RuTi (Pm-3m), Y migration by the vacancy mechanism, on Ti's site, paired with a vacancy of Ti by r2SCAN meta-GGA (remark: this method missed its lab check; an upper bound) -> extrinsic diffusion activation energy (fixed vacancy concentration) 2.41 eV
antiferrodistortive SrTiO3, W dopant on a Ti site (W_Ti), net spin 0 μB at charge +2 and 1 μB at charge +1 by DD-r2SCAN (remark: depends on the cell's size; may include a distortion of the host itself; such values missed their lab check) -> lattice relaxation energy in charge state +2, starting from the relaxed structure of charge state +1 0.87 eV, Huang–Rhys factor in charge state +2, starting from the geometry of charge state +1 22, ħΩ (charge +2, +2/+1 configuration coordinate) 30 meV, ħΩ (charge +1, +2/+1 configuration coordinate) 27 meV, photoluminescence linewidth at 0 K for recombination of a valence-band hole with the defect in charge state +1 0.52 eV
elementary step MoO2Br2(ads) + Si(ads) → MoO2Br(ads) + SiBr(ads) on the Si-terminated (110) surface of Mo5Si3 by optB88-vdW//rev-vdW-DF2 (remark: this method puts whole depositions too far uphill) -> ΔE_rxn (species adsorbed separately) -0.62 eV
near-interface V_As in a pseudomorphic In0.5Ga0.5As/InP(001) heterostructure, 6.6 Å into the In0.5Ga0.5As from interface 1, at a site bonded to 2 Ga + 2 In, Fermi level at the VBM of In0.5Ga0.5As, against grey As by HSE06 hybrid DFT (remark: one site in one model; not checked against measurements) -> defect formation energy in charge state +3 2.64 eV, defect formation energy in charge state +2 2.67 eV, defect formation energy in charge state +1 2.12 eV, defect formation energy in charge state 0 2.90 eV, defect formation energy in charge state -2 4.75 eV